Computed values

compound, space group, method, optical birefringence, refractive index
Bi4O7, P-1, "r2SCAN, of the electrons alone, at long wavelengths", 0.122, 2.481